First-principles data

According to PBE0-D3(BJ)//ωB97X-D3(BJ), gaseous GaMe2(CF3) (name: dimethyl(trifluoromethyl)gallium) has a vertical ionization potential of 10.11 eV.